We ran r2SCAN+rVV10 on an N atom (in C9H17N2Zr; bonded to 2 C and Zr; one of 2 alike) of the adsorbed product of the step Ge-H* + ZrCp(NMe2)3 → Ge-Zr(C5H5)(NMe2)2* + HNMe2 on H-terminated Ge(100)-(2×1) (one H per dimer atom) (adsorbate coverage of 0.78 per nm²) (remark: the product may have lower forms) and found that its d_N-C is 1.45 angstrom, its d_N-Zr is 2.04 angstrom and its vertical position with respect to the top non-H surface atom prior to adsorption is 3.4 angstrom. We ran r2SCAN+rVV10 on an N atom (in C4H12N2Sn; bonded to 2 C and Sn; accepting an H bond from O) of the adsorbed product of the step O-H* + O-Sn(NMe2)3* → (O)2Sn(NMe2)2* + HNMe2 (earlier: Sn(NMe2)4 binds at O-H and loses NMe2 as HNMe2) on hydroxylated rutile SnO2(110) slab, 4.7 terminal OH and 4.7 μ-OH per nm² (adsorbate coverage of 0.78 per nm²) (remark: the product may have lower forms) and found that its d_N-C is 1.47 angstrom, its d_N-Sn is 2.09 angstrom, its r(H···A) as hydrogen-bond acceptor from O–H is 1.57 angstrom and its vertical position with respect to the top non-H surface atom prior to adsorption is 1.5 angstrom. We ran r2SCAN+rVV10 on an N atom (bonded to 2 C and Ta; one of 4 alike) of intact adsorbed Ta(NMe2)5 on F-terminated Si(100)-(2×1) (one F per dimer atom) (adsorbate coverage of 0.85 per nm²) (remark: at best metastable, as a reacted form is lower) and found that its d_N-C is 1.46 angstrom, its d_N-Ta is 2.04 angstrom and its vertical position with respect to the top non-H surface atom prior to adsorption is 2.5 angstrom. We ran r2SCAN+rVV10 on an N atom (bonded to C and Mo, and to Cu of the surface) of intact adsorbed Mo(NtBu)2(NMe2)2 on uncovered (111) face of copper (adsorbate coverage of 0.67 per nm²) and found that its d_N-C is 1.47 angstrom, its d_N-Mo is 1.80 angstrom, its adsorbate–surface N–Cu bond length is 2.22 angstrom and its vertical position with respect to the top non-H surface atom prior to adsorption is 2.6 angstrom. When an N atom (bonded to 2 C and Si) of intact adsorbed SiH3(NiPr2) on uncovered (110) face of tungsten (adsorbate coverage of 0.88 per nm²) is calculated with r2SCAN+rVV10 (remark: partly dissociated, with a bond stretched by over 18%; at best metastable, as a reacted form is lower), the d_N-C is 1.48 angstrom, the d_N-Si is 1.70 angstrom and the vertical position with respect to the top non-H surface atom prior to adsorption is 3.6 angstrom. We ran r2SCAN+rVV10 on an N atom (in C12H29N3Ta; bonded to C and Ta) of the adsorbed product of the step O-H* + Ta(NtBu)(NEt2)3 → O-Ta(NtBu)(NEt2)2* + HNEt2 on a-Ta2O5 (4.7 OH/nm²) (adsorbate coverage of 0.79 per nm²) (remark: one small patch, and a learned potential made the glass; the surface is metastable, as it has a lower form; the product may have lower forms) and found that its d_N-C is 1.44 angstrom, its d_N-Ta is 1.80 angstrom and its vertical position with respect to the top non-H surface atom prior to adsorption is 0.3 angstrom. When an N atom (bonded to 2 C and Hf; one of 2 alike) of intact adsorbed HfCp(NMe2)3 on uncovered (110) face of molybdenum (adsorbate coverage of 0.89 per nm²) is calculated with r2SCAN+rVV10 (remark: partly dissociated, with a bond stretched by over 18%), the d_N-C is 1.45 angstrom, the d_N-Hf is 2.06 angstrom and the vertical position with respect to the top non-H surface atom prior to adsorption is 3.8 angstrom. We ran r2SCAN+rVV10 on an N atom (bonded to 2 C, and to Ti of the surface) of intact adsorbed pyridine on bare anatase TiO2(101) (coverage 0.86 per nm²) and found that its d_N-C is 1.34 angstrom, its adsorbate–surface N–Ti bond length is 2.27 angstrom and its vertical position with respect to the top non-H surface atom prior to adsorption is 1.5 angstrom. We ran r2SCAN+rVV10 on an N atom (bonded to 2 C and Si, and to In of the surface) of intact adsorbed SiMe2(NMe2)2 on clean InP(110) surface (adsorbate coverage of 0.68 per nm²) and found that its d_N-C is 1.48 angstrom, its d_N-Si is 1.83 angstrom, its adsorbate–surface N–In bond length is 2.38 angstrom and its vertical position with respect to the top non-H surface atom prior to adsorption is 1.8 angstrom. We ran r2SCAN+rVV10 on an N atom (bonded to 2 C and Mo; accepting an H bond from O) of intact adsorbed Mo(NMe2)4 on a-HfO2 (6.7 OH/nm²) (adsorbate coverage of 0.84 per nm²) (remark: one small patch, and a learned potential made the glass; a lower magnetic state wasn't used; at best metastable, as a reacted form is lower) and found that its d_N-C is 1.46 angstrom, its d_N-Mo is 2.12 angstrom, its r(H···A) as hydrogen-bond acceptor from O–H is 1.62 angstrom and its vertical position with respect to the top non-H surface atom prior to adsorption is 0.6 angstrom. We ran r2SCAN+rVV10 on an N atom (bonded to 2 C and Zr; one of 2 alike) of intact adsorbed Zr(NMe2)4 on SiO2 (amorphous, dried, strained and exposed Si, free OH: 1.4/nm²) (adsorbate coverage of 0.69 per nm²) (remark: one small patch, and a learned potential made the glass; the surface is metastable, as it has a lower form) and found that its d_N-C is 1.45 angstrom, its d_N-Zr is 2.03 angstrom and its vertical position with respect to the top non-H surface atom prior to adsorption is 2.3 angstrom. We ran r2SCAN+rVV10 on an N atom (in C6H19N3OTa; bonded to 2 C and Ta; one of 2 alike) of the adsorbed product of the step O-Ta(NMe2)4* + H2O → O-Ta(NMe2)3(OH)* + HNMe2 (earlier: Ta(NMe2)5 binds at O-H and loses NMe2 as HNMe2) on amorphous InGaZnO4 with 6.9 OH per nm² (coverage 0.86 per nm²) (remark: one small patch, and a learned potential made the glass; the surface is metastable, as it has a lower form; the product may have lower forms) and found that its d_N-C is 1.45 angstrom, its d_N-Ta is 2.00 angstrom and its vertical position with respect to the top non-H surface atom prior to adsorption is 1.4 angstrom. We ran r2SCAN+rVV10 on an N atom (in C9H24N3Zr; bonded to 2 C and Zr; one of 2 alike) of the adsorbed product of the step O-H* + Zr(NEtMe)4 → O-Zr(NEtMe)3* + HNEtMe on hydroxylated monoclinic ZrO2(001), with 7.5 bridging OH per nm² (coverage 0.93 per nm²) (remark: the product may have lower forms) and found that its d_N-C is 1.45 angstrom, its d_N-Zr is 2.09 angstrom and its vertical position with respect to the top non-H surface atom prior to adsorption is 2.5 angstrom.